hydroxylated (001) surface of anatase TiO2 with 4.7 terminal OH groups per nm², Ti atom (in C7H11NTi; bonded to N and 5 C, and to 2 O of the surface) of the adsorbed product of the step O-H* + O-Ti(C5H5)(NMe2)2* → (O)2Ti(C5H5)(NMe2)* + HNMe2 (earlier: TiCp(NMe2)3 binds at O-H and loses NMe2 as HNMe2), at a coverage of 0.78/nm² by PBEsol ΔSCF on r2SCAN+rVV10 geometries (remark: its lab check passed, but had no case like this; the real surface's full reconstruction is left out; its calibration, in a metal, may not carry over; the product may have lower forms; less sure for a transition metal in a compound) -> EB(Ti 2p3/2) (adsorbate-free surface E_vac = 0, calibrated to one experimental line) 461.65 eV
TiN(111) with NH adsorbed at 100% of the lattice positions that the next N atoms would occupy, surface Ti atom (bonded to 5 N, and to O of the adsorbate; 1.1 Å below the adsorbate-free surface's top heavy atom; one of 3 alike) beside reacted CO2 (turned into CHNO2 (with NH from the slab, on Ti)), at a coverage of 1.08/nm² by r2SCAN ΔSCF on r2SCAN+rVV10 geometries (remark: its lab check passed, but had no case like this; an idealized termination; its calibration, in a metal, may not carry over; other products may be lower) -> Ti 2p3/2 binding energy (referenced to the Fermi level, calibrated to one measured line) 454.88 eV
bare C54-TiSi2(001), surface Ti atom (bonded to 8 Si, and to N and Zr of the adsorbate; 0.2 Å above the adsorbate-free surface's top heavy atom) beside reacted ZrCp(NMe2)3 (split into C9H17N2Zr (on Si and Ti) and C2H6N (on Ti)), coverage 0.64 per nm² by PBEsol ΔSCF on r2SCAN+rVV10 geometries (remark: its lab check passed, but had no case like this; the thin slab distorts; the surface is metastable, as it has a lower form; its calibration, in a metal, may not carry over; other products may be lower) -> Ti 2p3/2 binding energy (referenced to the Fermi level, calibrated to one measured line) 454.21 eV
bare Ti(0001) slab, surface Ti atom (bonded to 9 Ti, and to Cl and W of the adsorbate; 0.1 Å above the adsorbate-free surface's top heavy atom; one of 2 alike) beside the adsorbed product of the step WCl5 → WCl4* + Cl*, at a coverage of 0.84/nm² by RPBE ΔSCF on r2SCAN+rVV10 geometries (remark: its lab check passed, but had no case like this; the product may have lower forms) -> Ti 2p3/2 binding energy (referenced to the Fermi level, calibrated to one measured line) 453.71 eV, titanium 2p3/2 core-electron binding energy shift (ΔCEBE) from the same level in the substrate -0.03 eV